AgZn2InSe4 (space group I-42m, No. 121), under biaxial strain of -4.5% in the (001) plane
functional: AM05
remark: without LO-TO splitting
highest Γ-point phonon frequency: 231 cm-1

MgScTiCSn (space group Pmmm, No. 47)
functional: MACE-MPA-0 (machine-learned potential)
Voigt–Reuss–Hill shear modulus: 66.54 GPa
polycrystalline Young's modulus (Hill): 164.1 GPa
Poisson's ratio νH in the Hill approximation: 0.233
speed of sound (longitudinal, polycrystalline): 6.271 km/s
speed of sound (shear waves, polycrystal): 3.698 km/s
θD from the mean sound velocity: 475.2 K

Mg4ZnS5 (space group R3m, No. 160), at the lattice parameters of Mg4ZnSe5
functional: DFT-r2SCAN
static relative permittivity: 8.7

Mo3As (space group Pm-3n, No. 223), at the lattice parameters of Nb3As
functional: DFT-PBEsol
lowest optical phonon frequency at Γ (imaginary shown as negative): 57.07 cm-1
λep: 1.273
conduction-electron mean free path at 300 K: 1.945 nm